First-principles data

Calculations on RuCo2Ni in P4/mmm with PBEsol (remark: not the ground state) yield a net magnetic moment μ of 0.7 μ_B/atom. With LDA, we obtain for Co2Ni in Cm a net magnetic moment μ of 1.3 μ_B/atom.